Computed values

PBEsol gives a (100)-oriented surface of MgCeSn2 (space group I-42m, tetragonal) (8.2 Å film) a density of states within about 0.2 eV of the Fermi level of 2.461 states/eV per atom, a spin polarisation near the Fermi level of 75.85 % and a largest spin moment on one atom of 0.795 μB.

mBEEF gives CdSiSbAs (space group I2_12_12_1, orthorhombic) an electron effective mass of 0.06 electron masses.

r2SCAN gives BaPd8P2 (space group C2/m) a lattice constant a of 11.94 Å, a lattice constant b of 4.072 Å, a lattice constant c of 9.630 Å, a density of 9.486 g/cm³, a mean distance to the nearest neighbour of 2.417 Å and a β of the conventional cell of 128.2 °.

rev-vdW-DF2 gives a Pd_Ir center in CaZrIr4Si4 (space group P4/mmm, tetragonal) (1 in 12) (remark: doubtful: it includes the strain energy of another functional's geometry) a substitution energy of 0.5 eV.

SG4 gives a Va_Mo[0] center (site 3 of 3) in Mo3SnS6Se2 (space group P3m1, trigonal) (36-atom cell) a density of states within about 0.4 eV of the Fermi level of 0.261 states/eV per atom.

HSE06 predicts that a Ga_Ti center in TiCr2 (space group Fd-3m, cubic) (1 in 8) has a density of states within about 0.4 eV of the Fermi level of 0.471 states/eV per atom.

r2SCAN predicts that a (100)-oriented surface of K4H3F (space group I4/mmm, tetragonal) (5.5 Å film) has an electron affinity of 0.3 eV.

r2SCAN+rVV10 gives Cl substituting for S (site 2 of 2) in Ge3S2Se (space group P21/m) (1 in 8) a substitution energy of 0.4 eV.

r2SCAN gives the (001) surface of KCuS (space group Pnma) (12.4 Å film) an ionization energy of 3.8 eV.

PBEsol gives a (10-10)-oriented surface of TiCoAl (space group P-62m, hexagonal) (13.9 Å film) a calculated band gap of 0.0 eV.

HSE06 gives MgHgZn2Se2S2 (space group Cm, monoclinic) an elastic Debye temperature of 246.0 K.

PBEsol gives a (010)-oriented surface of NaTmS2O8 (space group P2_1/m, monoclinic) (3.4 Å film) an ionization energy of 6.9 eV.

HSE06 predicts that Na5AuCl4 (space group C2/m, monoclinic) has a formation energy of -1.5 eV per atom.

optB88-vdW predicts that a Mg_Si[0] center in Mg2Rh2Si (space group P4/mbm, tetragonal) (40-atom cell) has a density of states within about 0.4 eV of the Fermi level of 0.368 states/eV per atom.

N12 gives BaPtZn3 (space group Cmc2_1, orthorhombic) a calculated band gap of 0.0 eV.

SevenNet-l3i5 (machine-learned potential) gives Hf2WTiO8 (space group Immm, orthorhombic) (remark: without LO-TO splitting) a highest zone-center phonon of 722 cm⁻¹.